Simulation summary

When the reaction Mo(NtBu)2(NMe2)2 → Mo(NtBu)(NMe2)2* + NtBu* (Mo(NtBu)2(NMe2)2 = bis(tert-butylimido)bis(dimethylamido)molybdenum) at a full inhibitor layer of acetylacetone (enol) (bound by Hacac → C5H7O2* + ½ H2; 3.3 per nm²), less one molecule per cell, on Mo (110), bare (1.54 nm² cell, gas at 10 Pa) is calculated with transition-state theory on rev-vdW-DF2//r2SCAN+rVV10 (remark: not checked against measurements; from a constrained structure, not a true saddle; its electronic state is in doubt; the final products' energy is unknown; with estimated vibrations), the base-10 logarithm of the per-site net rate in s⁻¹ at 150 °C, assuming no competing reactions is -54.2, the base-10 logarithm of the per-site net rate in s⁻¹ at 250 °C, assuming no competing reactions is -45.1 and the base-10 logarithm of the per-site net rate in s⁻¹ at 350 °C, assuming no competing reactions is -38.9.

When the reaction N-H* + Si2H6 → N-SiH3* + SiH4 on amorphous Si3N4 with 4.3 NH2 and 4.3 NH per nm² (1.16 nm² cell, gas at 10 Pa) is calculated with transition-state theory on ωB97M-V//r2SCAN+rVV10 (remark: r2SCAN+rVV10 missed its lab check on sticking probabilities; a lower path may exist; its edge-sharing tetrahedra may be unusually reactive; one patch of a glass that a learned potential made; the slab has a lower form; with estimated vibrations), the base-10 logarithm of the per-site net rate in s⁻¹ at 150 °C, assuming no competing reactions is -9.8, the base-10 logarithm of the per-site net rate in s⁻¹ at 250 °C, assuming no competing reactions is -7.7, the base-10 logarithm of the per-site net rate in s⁻¹ at 350 °C, assuming no competing reactions is -6.3 and the base-10 logarithm of the per-site net rate in s⁻¹ at 450 °C, assuming no competing reactions is -5.3.

When the reaction CoCp2 → C10H9Co* + H* (by C-H scission; CoCp2 = bis(cyclopentadienyl)cobalt) on native copper oxide modeled as Cu2O(100) with 5.6 bridging OH nm⁻² (1.43 nm² cell, gas at 10 Pa) is calculated with transition-state theory on r2SCAN+rVV10 (remark: this method missed its lab check on sticking probabilities; a by-product's leaving isn't counted; a higher saddle may lie on the way; the product can fall back, so it assumes a further step that takes 1 s; with estimated vibrations), the base-10 logarithm of the per-site net rate in s⁻¹ at 150 °C, assuming no competing reactions is -6.7, the base-10 logarithm of the per-site net rate in s⁻¹ at 250 °C, assuming no competing reactions is -5.8, the base-10 logarithm of the per-site net rate in s⁻¹ at 350 °C, assuming no competing reactions is -6.6 and the base-10 logarithm of the per-site net rate in s⁻¹ at 450 °C, assuming no competing reactions is -7.6.

We ran transition-state theory on ωB97M-V//r2SCAN+rVV10 on the reaction O-H* + Ru(PhEt)(Et-chd) → O-Ru(PhEt)(Et-chd·H)* (Ru(PhEt)(Et-chd) = (1-ethyl-1,4-cyclohexadiene)(ethylbenzene)ruthenium) at a full inhibitor layer of (dimethylamino)trimethylsilane (bound by SiMe3(NMe2) + H* → SiC3H9* + C2H7N; 0.7 per nm²) on methylated amorphous SiO2 (a model of SiOCH), with 2.8 Si-CH3 and 1.4 OH per nm² (1.45 nm² cell, gas at 10 Pa) (remark: not checked against measurements; a spectator ligand has slipped on or left its metal; crowded by its periodic images; one patch of a glass that a learned potential made; the product can fall back, so it assumes a further step that takes 1 s; the slab may have a lower form; with estimated vibrations) and found that its base-10 logarithm of the per-site net rate in s⁻¹ at 150 °C, assuming no competing reactions is -21.3, its base-10 logarithm of the per-site net rate in s⁻¹ at 250 °C, assuming no competing reactions is -17.7 and its base-10 logarithm of the per-site net rate in s⁻¹ at 350 °C, assuming no competing reactions is -15.5.

We ran transition-state theory on HSE06-D3(BJ)//r2SCAN+rVV10 on the reaction O-[C6H11]* + Ru(EtCp)2 → O-Ru(EtCp)* + [C6H11]EtCp (Ru(EtCp)2 = bis(ethylcyclopentadienyl)ruthenium) at a full inhibitor layer of 3-hexyne (bound by hexyne + H* → C6H11*; 2.5 per nm²) on amorphous HfO2 surface with an OH density of 6.7 nm⁻² (1.19 nm² cell, gas at 10 Pa) (remark: not checked against measurements; an unconfirmed saddle; one patch of a glass that a learned potential made; the separated products may be too high; with estimated vibrations) and found that its base-10 logarithm of the per-site net rate in s⁻¹ at 150 °C, assuming no competing reactions is -41.5, its base-10 logarithm of the per-site net rate in s⁻¹ at 250 °C, assuming no competing reactions is -33.9 and its base-10 logarithm of the per-site net rate in s⁻¹ at 350 °C, assuming no competing reactions is -28.8.

When the reaction [C5H6O2]H* + Hf(NEtMe)4 → [C5H6O2]Hf(NEtMe)3* + HNEtMe (Hf(NEtMe)4 = tetrakis(ethylmethylamido)hafnium) at a full inhibitor layer of acetylacetone (enol) (bound by Hacac → C5H7O2* + ½ H2; 2.5 per nm²) on Ru (0001), bare (1.57 nm² cell, gas at 10 Pa) is calculated with transition-state theory on rev-vdW-DF2//r2SCAN+rVV10 (remark: not checked against measurements; the top may be a constrained point on the way into the layer; with estimated vibrations), the base-10 logarithm of the per-site net rate in s⁻¹ at 150 °C, assuming no competing reactions is -1.9, the base-10 logarithm of the per-site net rate in s⁻¹ at 250 °C, assuming no competing reactions is -2.9 and the base-10 logarithm of the per-site net rate in s⁻¹ at 350 °C, assuming no competing reactions is -3.5.

We ran transition-state theory on rev-vdW-DF2//r2SCAN+rVV10 on the reaction MoCl5 → MoCl4* + Cl* at a full inhibitor layer of benzaldehyde (bound by benzaldehyde → C7H5O* + ½ H2; 2.0 per nm²) on W (110), bare (1.48 nm² cell, gas at 10 Pa) (remark: not checked against measurements; an unconfirmed saddle; other bonds change too; the inhibitors move aside, over an unknown barrier; the product can fall back, so it assumes a further step that takes 1 s; with estimated vibrations) and found that its base-10 logarithm of the per-site net rate in s⁻¹ at 250 °C, assuming no competing reactions is -9.4, its base-10 logarithm of the per-site net rate in s⁻¹ at 400 °C, assuming no competing reactions is -8.8 and its base-10 logarithm of the per-site net rate in s⁻¹ at 550 °C, assuming no competing reactions is -9.7.

When the reaction O-H* + AlMe2(OiPr) → O-AlMe(OiPr)* + CH4 (AlMe2(OiPr) = isopropoxodimethylaluminium) at a full inhibitor layer of (dimethylamino)trimethylsilane (bound by SiMe3(NMe2) + H* → SiC3H9* + C2H7N; 2.7 per nm²) on amorphous Al2O3 surface with an OH density of 7.2 nm⁻² (1.11 nm² cell, gas at 10 Pa) is calculated with transition-state theory on rev-vdW-DF2//r2SCAN+rVV10 (remark: not checked against measurements; one patch of a glass that a learned potential made; the slab has a lower form; with estimated vibrations), the base-10 logarithm of the per-site net rate in s⁻¹ at 150 °C, assuming no competing reactions is -8.7, the base-10 logarithm of the per-site net rate in s⁻¹ at 250 °C, assuming no competing reactions is -8.2 and the base-10 logarithm of the per-site net rate in s⁻¹ at 350 °C, assuming no competing reactions is -7.8.